Simulation summary

With DFT-LDA, we obtain for Zn3GeO4 (Cm) (remark: doubtful: it includes the strain energy of another functional's geometry) a formation enthalpy of -1.32 eV atom⁻¹.
With r2SCAN meta-GGA, we obtain for AgAuSn$_8$ (#21) a formation enthalpy of 0.09 eV atom⁻¹.
Calculations on LuAlO$_3$ (#12) with DFT (PBE) yield a formation enthalpy of -3.07 eV atom⁻¹.
With rev-vdW-DF2, we obtain for WMo$_3$Se$_2$Te$_6$ (#156) a formation enthalpy of -0.29 eV atom⁻¹.
With RPBE, we obtain for BaAl$_2$TiO$_6$ (#121) a formation enthalpy of -2.48 eV atom⁻¹.
Calculations on ordered Sn$_{0.125}$Si$_{0.875}$C (#156) with DFT (PBE) yield a formation enthalpy of -0.06 eV atom⁻¹.
Calculations on HfGe$_2$SiO$_8$ (#3) with DFT (PBE) yield a formation enthalpy of -2.28 eV atom⁻¹.
Calculations on Hg$_4$SSe$_2$Te (#156) with DFT (PBE) (remark: doubtful) yield a formation enthalpy of -0.15 eV atom⁻¹.
Calculations on Ga4P3As (R-3m) with DFT (PBEsol) yield a formation enthalpy of -0.06 eV atom⁻¹.
Calculations on ordered GaP$_{0.125}$As$_{0.875}$ (#6) with MS2 (remark: doubtful: it includes the strain energy of another functional's geometry) yield a formation enthalpy of -0.34 eV atom⁻¹.
Calculations on Mg$_2$FeNb$_2$O$_8$ (#15) with PBE+U yield a formation enthalpy of -2.86 eV atom⁻¹.
With DFT (PBEsol), we obtain for cubic BaTiO$_3$ a formation enthalpy of -3.18 eV atom⁻¹. When BaTiO3 (P4mm) is measured, the formation enthalpy is -1659.8 kJ/mol (298 K).
Calculations on KNbS$_3$ (#160) with DFT (PBE) yield a formation enthalpy of -0.98 eV atom⁻¹.
With PET-OMAD-S (machine-learned potential), we obtain for PtAu (P4/mmm) a formation enthalpy of 0.07 eV atom⁻¹.
Calculations on CaGa$_2$H$_2$ (#164) with PET-OMat-S (machine-learned potential) yield a formation enthalpy of -0.35 eV atom⁻¹.
With DFT-LDA, we obtain for BaTiS$_3$ (#99) (remark: doubtful) a formation enthalpy of -1.83 eV atom⁻¹.
Calculations on Pb2BiTaO6 (R-3) with r2SCAN+rVV10 (remark: doubtful: it includes the strain energy of another functional's geometry) yield a formation enthalpy of -2.01 eV atom⁻¹.
With PBE+D4, we obtain for rock salt InN (remark: doubtful: it includes the strain energy of another functional's geometry) a formation enthalpy of 0.13 eV atom⁻¹. Experiment gives InN (P63mc) a formation enthalpy of -0.0881 eV/atom.
Calculations on SrPbTi$_2$O$_6$ (#225) with SevenNet-0 (machine-learned potential) yield a formation enthalpy of -2.75 eV atom⁻¹.
With r2SCAN meta-GGA, we obtain for Sb5Sn (R32) (remark: doubtful: it includes the strain energy of another functional's geometry) a formation enthalpy of 0.36 eV atom⁻¹.
With DFT (PBEsol), we obtain for ordered Ga$_{0.5}$Al$_{1.5}$O$_3$ (#155) a formation enthalpy of -2.84 eV atom⁻¹.
Calculations on Ag$_9$InSn$_2$ (#3) with DFT (PBEsol) yield a formation enthalpy of -0.03 eV atom⁻¹.
Calculations on TaPtSe$_4$ (#10) with PBE+D3(BJ) yield a formation enthalpy of -0.44 eV atom⁻¹.
With DFT (PBE), we obtain for Ba$_4$TiSn$_3$O$_{12}$ (#229) a formation enthalpy of -2.40 eV atom⁻¹.
With DFT (PBEsol), we obtain for CuSbSe$_2$ (#160) a formation enthalpy of 0.01 eV atom⁻¹. Measurements on CuSbSe2 (Pnma) find a formation enthalpy of -98.5 kJ/mol, or -0.255 eV/atom (298 K, EMF).
With PET-OMAD-S (machine-learned potential), we obtain for Y$_3$Sc$_2$GaN$_6$ (#156) a formation enthalpy of -1.60 eV atom⁻¹.
Calculations on SnGe$_4$Si (#156) with rSCAN (remark: doubtful: it includes the strain energy of another functional's geometry) yield a formation enthalpy of 0.06 eV atom⁻¹.
With DFT (PBEsol), we obtain for Co$_4$NiSi$_{10}$ (#71) a formation enthalpy of -0.58 eV atom⁻¹.
Calculations on δ-MoN (#186) with DFT (PBE) (remark: doubtful: it includes the strain energy of another functional's geometry) yield a formation enthalpy of -0.46 eV atom⁻¹. Experimentally, MoN (phase not stated) has a formation enthalpy of -17 kcal/mol, or -0.369 eV/atom.
With DFT (PBEsol), we obtain for CoF$_3$ (#221) (remark: doubtful: it includes the strain energy of another functional's geometry) a formation enthalpy of -1.68 eV atom⁻¹. Measurements on CoF3 (R-3c) find a formation enthalpy of -187 kcal/mol (single crystal, 298 K).
Calculations on In$_5$Ga$_2$P$_4$As$_3$ (#160) with AM05 (remark: doubtful: it includes the strain energy of another functional's geometry) yield a formation enthalpy of -0.21 eV atom⁻¹.
Calculations on AuGaS$_2$ (#129) with DFT (PBE) (remark: doubtful: it includes the strain energy of another functional's geometry) yield a formation enthalpy of -0.16 eV atom⁻¹.